* N_2O≡Si dangling bond near the Si(001)/Si4O5N2 interface, 4.1 Å into the amorphous Si4O5N2 from interface 1, total charge 0, reaction: Si-H + H2O → Si-OH + H2: RPBE + transition-state theory with a kT/h prefactor (remark: one path at one site in one model; an end point may not be fully relaxed; more than one step, with one saddle converged; no saddle lies above both ends; not checked against measurements) log10 of the ZPE-corrected reverse rate constant in s⁻¹ at 125 °C -16.2, log10 of the ZPE-corrected reverse rate constant in s⁻¹ at 400 °C -4.1
* gaseous RuH2(PF3)2⁺, doublet, rearranged, cation of: dihydridobis(trifluorophosphine)ruthenium: ωB97X-D3(BJ) Ru partial atomic charge (Hirshfeld) 0.40 e, Hirshfeld charge q(H) per atom 0.05 e, Hirshfeld spin on Ru 0.97, unpaired spin population on each hydrogen from Hirshfeld analysis 0.01
* reaction IrI(CO)⁺(g) → Ir(CO)(g) + I⁺(g): ωB97M-V//ωB97X-D3(BJ) (remark: not checked against measurements; includes a large, rough spin-orbit shift) D(0 K) 3.89 eV
* 4H-silicon carbide, chlorine dopant on a carbon site next to an oxygen interstitial defect, 4H polytype, charge 0, spin 1/2, on the quasi-cubic site of C, about Cs symmetry, nucleus: Si with 4 C at 1.90 to 1.91 Å, 3.38 Å from the atom with the most spin: PBEsol on HSE06 geometries (remark: the isotropic part lacks core polarization) ²⁹Si Fermi contact term -55.5 MHz, anisotropic part b of the silicon-29 hyperfine interaction (where A∥ = a + 2b) -1.85 MHz
* organosilicate glass (SiCOH) with two methyl groups to three Si (modelled as Si27C18O45H54), reaction Si-O + HCl → Si-Cl + H-O of one molecule with one Si-O bond, at one 1.62 Å bond picked as typical, with the attacked Si bonded to 4 O, and the leaving O to 2 Si at an angle of 139° to the bond: rev-vdW-DF2 on r²SCAN+rVV10 geometries (remark: not checked against measurements; the glass is a bond-switching model) pre-reaction complex (PRC) formation energy from the free gas molecule and the empty glass host -0.37 eV
* gas-phase dissociative ionization e⁻ + ZnCl(NEt2) → ZnCl + NEt2⁺ (rearranged) + 2 e⁻: ωB97M-V//ωB97X-D3(BJ) (remark: not checked against measurements) thermodynamic energy threshold E_thr at 0 K 8.05 eV
* iron-doped HfO2 in the polar Pca2_1 phase, Fe on 12.5% of cation sites with compensating V_O on 3.12% of O sites, stress-free, one quasi-random Hf28Fe4O62 cell, single domain, axis 1 the long one and 3 along the polarization as counted from fluorite: hybrid DFT (HSE06) (remark: not checked against measurements) piezoelectric coefficient d33 -2.1 pm/V, piezoelectric coefficient d31 -5.0 pm/V, piezoelectric coefficient d32 -1.5 pm/V, piezoelectric coefficient d15 -4.1 pm/V, piezoelectric coefficient d24 4.1 pm/V, effective d33,f of a film clamped by its substrate, along c -3.60 pm/V
* one oxygen atom per cell adsorbed on Os2Al3-type Ru2Al3(110), 155 Å² surface cell: DFT (r2SCAN) (remark: not checked against measurements) share of surface-reflected electrons that conserve k∥ 0.72, interband share of electron reflection 0.44
* scandium-doped wurtzite GaN (33.3% of cation sites), (0001) film at +2% biaxial strain, one quasi-random Ga32Sc16N48 cell, single domain: r²SCAN+rVV10 e33 (clamped-ion) -0.75 C m⁻², e33, ionic part 3.22 C m⁻², clamped-ion elastic modulus C33 337 GPa
* amorphous InGaZnO4 of low density (5.24 g/cm³), O atom (bonded to 2 In and 1 Ga at 1.79 to 2.12 Å), defect-free, quenched sample 3: LAK on r²SCAN geometries (remark: such values missed their lab check; a learned potential made the glass) NQCC C_Q for ¹⁷O 4.62 MHz
* gas-phase dissociative electron attachment e⁻ + triaz → (CH3)2CHNN + NiPr⁻, parent molecule: the neutral radical of the 1,3-diisopropyltriazenido ligand: ωB97M-V//ωB97X-D3(BJ) (remark: not checked against measurements) thermodynamic energy threshold E_thr at 0 K 1.42 eV
* the reaction AlH2(acac)* → AlH2* + acac* on Al/Ir-terminated IrAl(110), acac: acetylacetonate: RPBE//rev-vdW-DF2 (remark: this method puts whole depositions too far uphill; a bond is so stretched that an adsorbate may be little more than its pieces) reaction energy with each species adsorbed separately 2.27 eV
* interstitial In impurity in hydrogenated silicon carbonitride dielectric (amorphous SiCN:H, [H] = 39 at.%), charge 0, mean over cells' lowest sites: DFT (r2SCAN) (remark: not checked against measurements; the glass is a bond-switching model) formation energy in the In-rich limit (bulk In reference) 1.69 eV, solution energy (atomic In reference) -0.70 eV
* C at the Σ3 (112)[1-10] symmetric tilt grain boundary (coherent twin) in bcc Mo, interstitial, 1.37 solute atoms per nm²: DFT (r2SCAN) shortest carbon-molybdenum distance 2.05 Å, Bader charge on the carbon solute -1.56 e, grain boundary expansion relative to the clean boundary, measured along the boundary normal 0.07 Å
* amorphous In-Ga-Zn oxide (In:Ga:Zn = 2:1:1), In atom (bonded to 6 O at 2.12 to 2.48 Å), defect-free, quenched sample 3: r²SCAN with semicore states (remark: such values missed their lab check, which had only other elements; a learned potential made the glass) ¹¹⁵In NQCC (C_Q) 168 MHz
* clean W(110), ordered monolayer of the phosphonic acid C11H25O4P (R-PO(OH)2 → RPO3H* + ½ H2, R = 11-hydroxyundecyl), 3.54 molecules per nm², 1 per cell: BEEF-vdW on rev-vdW-DF2 geometries (remark: not checked against measurements) energy of reaction per attached molecule starting from the unfunctionalised substrate and the gas (negative if downhill) -3.06 eV, work function of the bare surface 5.05 eV